Calculations on In4S3 [Pnnm] with HSE06 yield a calculated minimum direct band gap of 1.05 eV.
Calculations on Rb3C6F2 [P-3m1] with r2SCAN yield a spectral width of the transparent region above the lowest plasmon frequency of 1.23 eV, a hyperbolic window width ΔE of 1.51 eV, a chroma √(a*² + b*²) of 75, a lightness L* of 65, a CIELAB a* of 17 and a yellowness (b*) of 73.
With r2SCAN, we obtain for the MgFe2As2 (001) surface [P-4m2] an E_vac − E_VBM of 3.64 eV.
With r2SCAN, we obtain for the BaZnClF3 (110) surface [Cmc21] an E_vac − E_VBM of 7.03 eV.
With PBEsol, we obtain for CaTm5MgS8 [Immm] (wavelength: 555, thickness: 200) a polarization-dependent reflectance difference (555 nm) of 5 points.
Calculations on the Ba3SbN (11-20) surface [P63/mmc] with r2SCAN yield a surface energy of 0.50 J m⁻².
With r2SCAN, we obtain for the Si2B7P7 (10-14) surface [R3m] (remark: may be polar) a surface energy of 1.79 J m⁻².
With r2SCAN, we obtain for the ordered Ga0.5Al0.5N (01-13) surface [P3m1] a surface energy of 2.73 J m⁻².